At the PBEsol level, CdMg3O4 in Pmm2, #25 shows a calculated minimum direct band gap of 2.089 eV. According to HSE06, ScAlN2 in P4/mmm (-1.2% biaxial strain in the (001) plane) has a calculated minimum direct band gap of 1.771 eV, a strain energy per atom of 4.537 meV atom⁻¹ and an avg. in-plane stress (+ = tension) of -6.066 GPa. According to PBEsol+D3(BJ), Al2BP2As in I-4m2 (-1% uniaxial strain along [100]) has a calculated minimum direct band gap of 0.595 eV. At the HSE06 level, Ca4CdSe6Sr in C2/m, #12 ((010) biaxial strain, ε = -1.2%) shows a calculated minimum direct band gap of 2.926 eV. According to RS-DDH, BaSrB2Se5 in P1 has a calculated minimum direct band gap of 3.551 eV. According to DD-PBE0, In2N4ScY in C2/m, #12 ((001) biaxial strain, ε = -1.2%) has a calculated minimum direct band gap of 2.903 eV. At the PBEsol level, AsCaCdSbSr in Cmc21, #36 (uniaxial strain ∥ [100]: +1%) shows a calculated minimum direct band gap of 0.583 eV. At the DD-RSH-CAM+SOC level, Al2AsIn2PSb2 in C2, #5 (using the Ga2Al2PSb2As cell parameters) shows a calculated minimum direct band gap of 1.780 eV. At the r2SCAN level, O8Si3Sn in Pmmm, #47 shows a calculated minimum direct band gap of 3.997 eV. According to HSE06, B4N2PAs in P3m1 (at 3 GPa) (remark: doubtful) has a calculated minimum direct band gap of 0.650 eV. At the HSE06 level, CoH6Lu in R-3m, #166 ((0001) biaxial strain, ε = +2.25%) shows a calculated minimum direct band gap of 3.432 eV. At the r2SCAN50 level, InSe in Pnnm shows a calculated minimum direct band gap of 4.363 eV. Experimentally, InSe (rhombohedral, R3m) has a smallest direct gap of 1.35 eV. At the HSE06 level, SeTe3Zn4 in Amm2, #38 shows a calculated minimum direct band gap of 1.846 eV. According to HSE06, GaN6Sc2Y3 in P3m1, #156 has a calculated minimum direct band gap of 1.926 eV. At the PBEsol+U level, SSeZn2 in P3m1, #156 shows a calculated minimum direct band gap of 1.825 eV. According to PBEsol+D3(BJ), rock-salt calcium telluride in Fm-3m, #225 ((001) biaxial strain, ε = -3.6%) has a calculated minimum direct band gap of 2.163 eV.